Computed values

crystal; symmetry; system; theory; remark; result
Cl3CoTl; P63/mmc; Tl_Co⁰ center, 30-atom supercell; DFT (PBEsol); -; "mean density of states in a window of roughly ±0.4 eV centred on EF 0.579 states/eV per atom; spin polarisation in the vicinity of the Fermi level -73.91 %; net μ_spin per cell 14 μ_B; maximum atom-resolved spin moment 2.362 μ_B"
CaPt3P; Pm; neutral Pt vacancy (9-fold site), 30-atom cell; DFT (r2SCAN); -; mean density of states in a window of roughly ±0.4 eV centred on EF 0.425 states/eV per atom
C2N5Zr7; C2/m; H_i⁰ center, 42-atom supercell; GAM; -; mean density of states in a window of roughly ±0.4 eV centred on EF 0.292 states/eV per atom
AuCu2InS4; I-42m; Va_Au⁰ center, 32-atom supercell; r2SCAN+SOC; doubtful: the average over energy may be far from the value at the Fermi level itself, and can even change the other way; mean density of states in a window of roughly ±0.4 eV centred on EF 0.629 states/eV per atom
C8NbTa6W; Immm; -; DFT (r2SCAN); -; mean density of states in a window of roughly ±0.4 eV centred on EF 0.324 states/eV per atom
Al2FeMnRh2Ti2; P-4m2; Mn_Rh⁰ center (site 1 of 2), 32-atom supercell; DFT (PBEsol); -; "mean density of states in a window of roughly ±0.4 eV centred on EF 0.695 states/eV per atom; spin polarisation in the vicinity of the Fermi level -52.46 %; net μ_spin per cell 5.502 μ_B; maximum atom-resolved spin moment 1.679 μ_B"
Cu3Pt4; R3; Va_Pt⁰ center (site 2 of 2), 28-atom supercell; DFT (r2SCAN); -; mean density of states in a window of roughly ±0.4 eV centred on EF 0.757 states/eV per atom
Hf2CoSi2; C2/m; Bi substituting for Si (next to 3 Co, 5 Hf and 1 Si), 1 in 12; HSE12s; -; mean density of states in a window of roughly ±0.4 eV centred on EF 0.402 states/eV per atom